Computed values

- Y₅MgCu₄ (space group P4/mmm, No. 123): r²SCAN interband contribution to ε2 at 0.5 eV 69, interband contribution to ε2 at 0.75 eV 47, interband contribution to ε2 at 1 eV 26, interband contribution to ε2 at 1.25 eV 18, interband contribution to ε2 at 1.5 eV 14, interband contribution to ε2 at 2 eV 9.4
- Ni₅Zn₂Ge (space group I4/mmm, No. 139): r²SCAN interband contribution to ε2 at 0.5 eV 39, interband contribution to ε2 at 0.75 eV 41, interband contribution to ε2 at 1 eV 38, interband contribution to ε2 at 1.25 eV 43, interband contribution to ε2 at 1.5 eV 31, interband contribution to ε2 at 2 eV 15
- La5CoZn2 (space group Pbam): r²SCAN interband contribution to ε2 at 0.5 eV 71, interband contribution to ε2 at 0.75 eV 45, interband contribution to ε2 at 1 eV 40, interband contribution to ε2 at 1.25 eV 37, interband contribution to ε2 at 1.5 eV 30, interband contribution to ε2 at 2 eV 21
- Ti₄CuSnN₂ (space group P6̄m2, No. 187): r²SCAN interband contribution to ε2 at 3 eV 13, interband contribution to ε2 at 5 eV 11
- BaMgIrGa₂ (space group P4/mmm, No. 123): r²SCAN interband contribution to ε2 at 0.5 eV 5.1, interband contribution to ε2 at 0.75 eV 6.3, interband contribution to ε2 at 1 eV 6.0, interband contribution to ε2 at 1.25 eV 7.7, interband contribution to ε2 at 1.5 eV 11, interband contribution to ε2 at 2 eV 13
- Ni₂FeSi (space group P4/mmm, No. 123): r²SCAN interband contribution to ε2 at 0.5 eV 64, interband contribution to ε2 at 0.75 eV 57, interband contribution to ε2 at 1 eV 49, interband contribution to ε2 at 1.25 eV 46, interband contribution to ε2 at 1.5 eV 37, interband contribution to ε2 at 2 eV 36
- La2AgZn4Si3 (space group P-4m2): r²SCAN interband contribution to ε2 at 0.5 eV 34, interband contribution to ε2 at 0.75 eV 33, interband contribution to ε2 at 1 eV 36, interband contribution to ε2 at 1.25 eV 29, interband contribution to ε2 at 1.5 eV 26, interband contribution to ε2 at 2 eV 24
- NbSeS (space group P-6m2): r2SCAN+rVV10 interband contribution to ε2 at 3 eV 10, interband contribution to ε2 at 5 eV 13